First-principles data

Co(0001) (clean surface), surface Co atom (bonded to 9 Co, and to O and C of the adsorbate; level with the adsorbate-free surface's top heavy atom; one of 2 alike) beside reacted Mo(CO)6 (split into C5MoO5 (on Co) and CO (on Co)), θ = 1.19 nm⁻² by r2SCAN ΔSCF on r2SCAN+rVV10 geometries (remark: its lab check passed, but had no case like this; other products may be lower; about the mean of a spin-split line) -> Co 2p3/2 CLS relative to the substrate component -0.12 eV, Co 2p3/2 core-level shift excluding final-state screening, relative to the same line of the substrate -0.14 eV, Co 2p3/2 final-state shift vs. the substrate line 0.02 eV
bare CoSi2(111), ending in a Si-Co-Si trilayer, surface Co atom (bonded to 7 Si, and to S of the adsorbate; 0.3 Å below the adsorbate-free surface's top heavy atom) beside intact adsorbed H2S, coverage 0.91 per nm² by PBEsol ΔSCF on r2SCAN+rVV10 geometries (remark: its lab check passed, but had no case like this; at best metastable, as a reacted form is lower) -> Co 2p3/2 CLS relative to the substrate component -0.14 eV